Ge9C (Imm2) by r²SCAN+D3(BJ) -> density of states within about 0.2 eV of the Fermi level 0.041 states/eV per atom
Mn2Zn5 (C2/c) by PET-OMat-S (machine-learned potential) (remark: not the ground state; without LO-TO splitting) -> highest zone-center phonon 229 cm-1